First-principles data

hydroxylated α-cristobalite SiO2(101) (single silanols, 4.9 OH/nm²), band of the rock of CH3 bonded to N (mixed with the rock of CH3 bonded to C; rock of CH2 bonded to C and N; the higher in wavenumber of 2 such; 3 modes per cell) at the reacting site after the step O-H* + Hf(NEtMe)4 → O-Hf(NEtMe)3* + HNEtMe, simulation cell of 1.6 nm² | r2SCAN+rVV10 (remark: the product may have lower forms) | weight of the assigned motion in the band 30 %
clean p(2×2)-reconstructed Si(100) surface with asymmetric dimers, band of the rock of CH3 bonded to C (mixed with the rock of CH3 bonded to N; rock of CH2 bonded to C and N; the highest in wavenumber of 4 such; one mode per cell) at the reacting site after the step Hf(NEtMe)4 → Hf(NEtMe)3* + NEtMe*, simulation cell of 1.2 nm² | r2SCAN+rVV10 (remark: the product may have lower forms) | weight of the assigned motion in the band 24 %
β-Si3N4(0001) surface terminated with 6.0 NH2 and 6.0 NH per nm², band of the antisymmetric deformation of CH3 bonded to Si (2 modes per cell) at the reacting site after the step N-H* + SiMe2(NMe2)2 → N-SiMe(NMe2)2* + CH4, simulation cell of 1.5 nm² | r2SCAN+rVV10 (remark: the product may have lower forms) | weight of the assigned motion in the band 73 %
NH2/H-terminated AlN(10-10) (one NH2 on each surface Al, one H on each surface N), band of the bend of NH bonded to Al and Hf (mixed with the symmetric N-C stretch of CH3 bonded to N; the higher in wavenumber of 2 such; one mode per cell) at the reacting site after the step N-H* + Hf(NMe2)4 → N-Hf(NMe2)3* + HNMe2, simulation cell of 0.9 nm² | r2SCAN+rVV10 (remark: noisy force constants; the product may have lower forms) | weight of the assigned motion in the band 52 %